Compound, Space group, System, Method, Result
Er2BiTe, R-3m, -, SevenNet-l3i5 (machine-learned potential), shear modulus (VRH average) 20.78 GPa; E_Hill 55.16 GPa; elastic stiffness c11 84.24 GPa; elastic stiffness c12 34.22 GPa; elastic stiffness c13 46.19 GPa; elastic stiffness c33 60.26 GPa
Ta4Cr3, P6/mmm, "+3.6% uniaxial strain along [0001], other dimensions held", HISS+SOC, calculated Eg 0.0 eV